DFT results

## fluorine-terminated m-ZrO2(-111) with a F surface density of 18.0 nm⁻², reaction ZrBr3* + F* + HBr(g) → ZrBr4* + HF(g) at a top Zr atom (originally bonded to 6 F; already out on the surface, 6.4 Å from its lattice site), in a rebuilt form of the surface, 1.33 nm² cell
ωB97M-V//r²SCAN+rVV10 results
remark: not checked against measurements; a state may be metastable; the surface has many rebuilt forms, and lower ones may exist; the surface is metastable, as it has a lower form
reaction energy of the ligand uptake step: 0.48 eV

## clean CaO(100), reaction Ca(tfac)* + Htfac(g) → Ca(tfac)2* + H* (on O) (tfac = trifluoroacetylacetonate) at a top Ca atom (originally bonded to 5 O), 1.37 nm² cell
r²SCAN+rVV10 results
remark: not checked against measurements
reaction energy of the ligand uptake step: -2.53 eV

## surface-fluorinated rutile-type SnO2(110) with an areal F density of 9.3 nm⁻², reaction Sn* + F* + iPrOH(g) → Sn(OiPr)* + HF(g) at a top Sn atom (originally bonded to 5 O and 1 F), 1.29 nm² cell
RPBE//r²SCAN+rVV10 results
remark: not checked against measurements; a state may be metastable; sensitive to the slab's thickness
reaction energy of the ligand uptake step: 0.61 eV

## ScF3(100) (6-fold coordinated site), reaction ScBr* + F* + HBr(g) → ScBr2* + HF(g) at a top Sc atom (originally bonded to 6 F), 1.62 nm² cell
ωB97M-V//r²SCAN+rVV10 results
remark: not checked against measurements
reaction energy of the ligand uptake step: -0.01 eV

## α-AlF3(01-12) at its fivefold site, reaction Al* + F* + Hdmae(g) → Al(dmae)* + HF(g) (dmae = 2-dimethylaminoethoxide) at a top Al atom (originally bonded to 5 F), 1.92 nm² cell
RPBE//r²SCAN+rVV10 results
remark: not checked against measurements
reaction energy of the ligand uptake step: 0.53 eV

## fluorinated (0001)-oriented alpha-phase Al2O3, fluorine areal density 15.3×10¹⁴ cm⁻², reaction Al* + F* + NH3(g) → Al(NH2)* + HF(g) at a top Al atom (originally bonded to 3 O and 3 F), 1.37 nm² cell
rev-vdW-DF2//r²SCAN+rVV10 results
remark: not checked against measurements
reaction energy of the ligand uptake step: 0.72 eV

## GaN(0001) with Cl:Ga(top) = 3:4, reaction Ga* + Cl* + iPrOH(g) → Ga(OiPr)* + HCl(g) at a top Ga atom (originally bonded to 3 N and 2 Cl), 1.05 nm² cell
RPBE//r²SCAN+rVV10 results
remark: not checked against measurements; the polar slab has an unscreened field
reaction energy of the ligand uptake step: 1.14 eV

## chlorinated monoclinic HfO2(-111), with 9.2 Cl per nm², reaction Hf(CNCH3)* + CNCH3(g) → Hf(CNCH3)2* at a top Hf atom (originally bonded to 4 O and 3 Cl), 1.31 nm² cell
rev-vdW-DF2//r²SCAN+rVV10 results
remark: not checked against measurements; a state may be metastable; includes the strain of a crowded layer; may include a rearrangement of the surface
reaction energy of the ligand uptake step: -0.75 eV